clean Si(100)-p(2×2) buckled-dimer surface after addition of 10.2 F atoms per nm², recoil ejection of SiF2 from the surface, kick along the outward normal to the group SiF2 as a whole, which has 2 Si-Si bonds to the surface and whose Si lies 1.49 Å below the highest atom, 1.18 nm² cell at 0 K, one trajectory after a recoil of 5.413 eV | r2SCAN molecular dynamics | force pulling the SiF2 back (at 14.33 fs) 2.83 eV/Å | force pulling the SiF2 back (at 28.68 fs) 3.27 eV/Å | force pulling the SiF2 back (at 48.59 fs) 3.17 eV/Å | force pulling the SiF2 back (at 87.82 fs) 0.85 eV/Å | force pulling the SiF2 back (at 149.93 fs) -0.20 eV/Å | force pulling the SiF2 back (at 198.97 fs) -0.13 eV/Å
α-quartz SiO2(0001) with 9.7 geminal silanols per nm², then modified (OH replaced by F: 6.3 per nm²), recoil ejection of SiF2 from the surface, kick along the outward normal to the group SiF2 as a whole, which has 2 Si-O bonds to the surface and whose Si lies 1.28 Å below the highest atom, 1.44 nm² cell at 0 K, one trajectory after a recoil of 17.77 eV | r2SCAN molecular dynamics (remark: may be off, as the trajectory didn't conserve energy well) | force pulling the SiF2 back (at 7.51 fs) 8.29 eV/Å | force pulling the SiF2 back (at 16.49 fs) 9.39 eV/Å | force pulling the SiF2 back (at 26.23 fs) 9.33 eV/Å | force pulling the SiF2 back (at 42.73 fs) 6.44 eV/Å | force pulling the SiF2 back (at 84.73 fs) 0.15 eV/Å | force pulling the SiF2 back (at 200.23 fs) 0.43 eV/Å